Simulation summary

a mean-field microkinetic model on RPBE//rev-vdW-DF2 (worse than guessing on published processes) run on thermal ALD of TiSi2 on Si-terminated C54-TiSi2(111) from Ti(N(CH3)2)3Cp, then SiH4, doses: 10 Pa for 2 s then 100 Pa for 10 s, with 5 s purges (remark: this model missed its lab check; the model has no sink for the precursor's carbon, so any that stays limits growth; saturation is unsure, as dense layers rebuild the surface; no growth of TiSi2; that may be false, as this functional puts deposition too far uphill) finished: net growth per cycle of silicon at a deposition temperature of 400 °C = 0.00 atoms/nm², net growth per cycle of titanium at a deposition temperature of 400 °C = 0.00 atoms/nm²
a mean-field microkinetic model on rev-vdW-DF2 (worse than guessing on published processes) run on TaSi2 thermal ALD (Ta((CH3)3CN)(N(CH3)2)3/purge/Si2H6/purge) on Si-terminated TaSi2(10-12), doses: 10 Pa for 2 s then 100 Pa for 10 s, with 5 s purges (remark: this model missed its lab check; growth from the precursor alone may be false; the model has no sink for the precursor's carbon, so any that stays limits growth; saturation is unsure, as dense layers rebuild the surface; no growth of TaSi2, with solid Si3N4 favoured; that may be false, as this functional puts deposition too far uphill; not yet steady) finished: net growth per cycle of silicon at a deposition temperature of 400 °C = 0.053 atoms/nm², net growth per cycle of tantalum at a deposition temperature of 400 °C = 0.027 atoms/nm²
a mean-field microkinetic model on RPBE//rev-vdW-DF2 (worse than guessing on published processes) run on thermally driven ALD of WSi2 on Si-terminated tetragonal-phase WSi2(112) with W((CH3)3CN)2(N(CH3)2)2 in the first half-cycle and SiH2Cl2 in the second, doses: 10 Pa for 2 s then 100 Pa for 10 s, with 5 s purges (remark: this model missed its lab check; growth from the precursor alone may be false; the model has no sink for the precursor's carbon, so any that stays limits growth; saturation is unsure, as dense layers rebuild the surface; no growth of WSi2; that may be false, as this functional puts deposition too far uphill) finished: net growth per cycle of silicon at a deposition temperature of 100 °C = 0.00 atoms/nm², net growth per cycle of tungsten at a deposition temperature of 100 °C = 0.00 atoms/nm², net growth per cycle of silicon at a deposition temperature of 200 °C = 0.00 atoms/nm², net growth per cycle of tungsten at a deposition temperature of 200 °C = 0.00 atoms/nm², net growth per cycle of silicon at a deposition temperature of 300 °C = 0.00 atoms/nm², net growth per cycle of tungsten at a deposition temperature of 300 °C = 0.00 atoms/nm²